DFT results

MnIr₀.₂₅Rh₀.₇₅ in Pm3̄m, configurationally random alloy; r2SCAN; enthalpy of formation: -0.41 eV atom⁻¹
GePt₃ (111̄) in C2/m, outermost layer Pt, subsurface PtGe; r2SCAN; surface energy γ: 1.42 J/m2
Ag₂BGaSe₄ in I4̄, V_Se center; r²SCAN with HSE06 band edges; no-phonon line energy for hole trapping by the defect in charge state -1: 1.64 eV; reorganisation energy λ for hole capture by a centre of charge -1: 0.47 eV; mean phonon energy ħω for hole capture at q = -1: 25 meV; classical energy barrier for hole capture by multiphonon emission at charge -1: 0.73 eV; PL band maximum ħω_max for radiative capture of a VBM hole in charge state -1: 1.17 eV; emission linewidth at 300 K for hole capture by the -1 charge state: 0.38 eV
Br₄CoMn in C2/m; r²SCAN+U+rVV10; exfoliation energy: 13.2 meV/Å^2; per-atom exfoliation energy: 55 meV/atom; monolayer ionization energy: 6.80 eV; depth of the monolayer conduction band minimum below the vacuum level: 4.50 eV
Ca₂CuP₃Zn₂ in P6₃/mmc, V_Zn center, at the allowed chemical potentials that minimize its formation energy; r²SCAN with HSE06 band edges (remark: further charges may be stable); defect formation energy ΔHD,q (q = -2, EF = EV): 0.90 eV
La2Ag2O2TeSe in P4mm, Zr on La's site, site 1b at 0.5 0.5 0.6; r²SCAN with HSE06 band edges; no-phonon line energy for hole trapping by the defect in charge state 0: 1.77 eV; reorganisation energy λ for hole capture by a centre of charge 0: 0.33 eV; mean phonon energy ħω for hole capture at q = 0: 48 meV; lower limit of the Huang-Rhys parameter for hole capture at q = 0: 6.8; classical energy barrier for hole capture by multiphonon emission at charge 0: 1.59 eV; PL band maximum ħω_max for radiative capture of a VBM hole in charge state 0: 1.44 eV
pyroxmangite (MnSiO3) in P-1, (100) surface, ending in O (out of MnO3) over Mn (out of MnO), O (out of MnO), MnO2 (out of MnO3) and Si, from the bulk band edges; r²SCAN+U; electron affinity χ: 2.92 eV
Ba₃O₆Y₂ in I4/mmm, V_O center, on the 8g position, fractional coordinates 0, 0.5, 0.08; r²SCAN with HSE06 band edges (remark: further charges may be stable); double donor level (+2/+1) above Ev: 2.88 eV; double donor level (+2/+1) below Ec: 1.11 eV; donor level (+1/0) above Ev: 3.67 eV; donor level (+1/0) below Ec: 0.32 eV